* tetragonal Zn5S2SeTe2 (I-4m2): HISS (remark: doubtful) hole effective mass (harmonic mean over directions) 0.361 m₀
* Nb5Mo4Ru (P4/mmm), (101) surface, 12.5 Å film: DFT-r2SCAN work function Φ 3.55 eV
* tetragonal CaBaSb(100) slab (P4/nmm), 12.3 Å thin film: r2SCAN+SOC mean density of states in a window of roughly ±0.2 eV centred on EF 0.985 states/eV per atom
* rhombohedral NaGeP (R3m): DFT-r2SCAN lattice parameter a 3.636 angstrom, lattice parameter c 17.02 angstrom
* orthorhombic RuTi2 (Cmcm): DFT-r2SCAN mean density of states in a window of roughly ±0.4 eV centred on EF 0.723 states/eV per atom
* triclinic ZrMn2Se4 (P-1): DFT-PBEsol V/N 20.1 Å^3/atom
* monoclinic Sc3AsTe2(010) slab (C2/c), 12.0 Å thin film: DFT-HSE06 mean density of states in a window of roughly ±0.2 eV centred on EF 0.478 states/eV per atom
* rhombohedral CdK4Cl6 (R-3c), neutral Li_i, 44 atoms/cell: TM (remark: doubtful: the moment doesn't fit the electron count, so bands are partly filled on this k-mesh) net spin magnetic moment per cell 0.750 Bohr magnetons, maximum site-projected spin moment 0.122 Bohr magnetons
* tetragonal Zn2Pt2La (I4/mmm): DFT-HSE06 bulk modulus 109 GPa
* monoclinic Sn3GeSi2(010) slab (Cm), 6.4 Å thick hydrogen-passivated film: DFT-PBEsol ionization energy 4.64 eV
* monoclinic LuH2O2Cl (P21/m): WC calculated maximum bandgap in the neighbourhood of the Fermi energy 4.601 eV, calculated E_LUMO − E_HOMO 4.601 eV
* rhombohedral Zn4BeTe5 (R3m), Bi_Zn (site 3 of 4), 1-in-16 replacement: DFT-HSE06 (remark: doubtful) calculated maximum bandgap in the neighbourhood of the Fermi energy 0.267 eV, net spin magnetic moment per cell 1 Bohr magnetons